Within rSCAN, calcium chloride (CaCl$_2$) (Fm-3m, #225) is found to have a hole effective mass (harmonic mean over directions) of 0.962 m0.
Within WC, boron nitride (BN) (F-43m, #216) (+1% biaxial strain in the (111) plane, other dimensions held) is found to have a hole effective mass (harmonic mean over directions) of 0.525 m0.
ordered In$_{0.5}$Al$_{0.5}$N (R3m, #160) (+1.5% biaxial strain in the (0001) plane) was studied in DFT-PBEsol, where its hole effective mass (harmonic mean over directions) equals 0.325 m0, its VRH shear modulus G equals 74.34 GPa, its Hill-averaged Young's modulus equals 191.0 GPa, its stiffness matrix element C11 equals 258.9 GPa and its stiffness matrix element C12 equals 87.83 GPa.
Within rSCAN, Al$_2$InAs$_2$Sb (I-4m2, #119) is found to have a hole effective mass (harmonic mean over directions) of 0.177 m0.